Calculated properties

Ag2AlFeCl6I2 (P1, #1), ferromagnetic configuration | r²SCAN | largest on-site spin moment 3.829 Bohr magnetons
DyCu2Si2 (I4/mmm) | LDA | largest on-site spin moment 4.726 Bohr magnetons; vs measured: ordered moment = 8.3 μB (for Dy)
RbTiBr3 (P63/mmc), -2.4% biaxial strain in the (11-20) plane | r²SCAN (remark: doubtful: the k-mesh, or the interpolation on it, may be too coarse) | largest on-site spin moment 1.091 Bohr magnetons
Ba2MnIn2O6 (R-3m, #166) | PBEsol | largest on-site spin moment 2.799 Bohr magnetons
ErLi2Au3 (P4/mmm, #123) | PBEsol+SOC (remark: not the ground state) | largest on-site spin moment 2.291 Bohr magnetons | maximum absolute local orbital moment 3.306 Bohr magnetons
Ba2Fe13O22 (Cmce, #64) | r²SCAN+rVV10 | largest on-site spin moment 4.021 Bohr magnetons
Co2NiMoO6 (R3, #146) | r²SCAN (remark: doubtful: the run may have ended in a false, metastable or unconverged electronic or spin state) | largest on-site spin moment 2.525 Bohr magnetons
C12H12Br2Cl2CuN2 (P-1, #2), biaxial ε∥ = +3%, (001) plane | r²SCAN+D4 | largest on-site spin moment 0.546 Bohr magnetons
LiMgFeO3 (Imm2, #44) | LDA | largest on-site spin moment 3.692 Bohr magnetons
HgMnBr6 (C2/m, #12) | r²SCAN+rVV10 | largest on-site spin moment 3.295 Bohr magnetons
MnAuCoGe (F-43m, #216), constrained to the MnRhCoGe lattice | r²SCAN | largest on-site spin moment 3.791 Bohr magnetons
beta-oxygen | LDA | largest on-site spin moment 0.568 Bohr magnetons